Computed values

Ta3V3N10 (space group Amm2)
functional: LAK
volume: 12 Å³ per atom

B2 PtTi (space group Pm-3m), at 16 GPa
functional: r²SCAN
density of states within about 0.2 eV of the Fermi level: 1.240 states/eV per atom
mean Fermi velocity: 4.330 10⁵ m/s
elastic constant C11: 227.0 GPa
elastic constant C12: 290.3 GPa
elastic constant C44: 69.77 GPa

Ta2HfSiC4 (space group P3m1), on the lattice of Ta2TiSiC4
functional: HSE06
calculated band gap: 0.0 eV

W2Re2S5Te3 (space group P3m1), +1% biaxial strain in the (0001) plane
functional: r2SCAN+D3(BJ)
volume: 20 Å³ per atom

ScC2 (space group C2/m)
functional: HSE06
volume: 11 Å³ per atom

Ag3Cd2AsO6 (space group C2/m), +1.2% shear strain between [010] and [100]
functional: vdW-DF2
remark: doubtful: the gap is so narrow that the bands may be crossed or inverted
calculated band gap: 0.1 eV

ZnPb3Se2Te2 (space group R3m)
functional: HSE06
formation energy: -0.5 eV per atom

Ca3PBrCl2 (space group P4/mmm)
functional: PET-MAD-S 1.6+D3(BJ) (machine-learned potential)
elastic constant C44: 22.56 GPa
Poisson's ratio (Hill average): 0.213
longitudinal speed of sound in a polycrystal: 5.495 km/s
transverse speed of sound in a polycrystal: 3.319 km/s
elastic Debye temperature: 365.8 K